amorphous-phase InGaZnO$_4$, Zn atom (bonded to 4 O; 2.99 Å from the defect) at an O vacancy (charge 0; the missing O was bonded to 1 In, 1 Ga and 1 Zn; nearest metals In at 1.4 Å, Ga at 1.6 Å, Zn at 2.3 Å, Zn at 2.8 Å and Zn at 3.0 Å)
functional: LAK on r²SCAN geometries
remark: such values missed their lab check; a learned potential made the glass
quadrupole coupling C_Q of ⁶⁷Zn: 30.4 MHz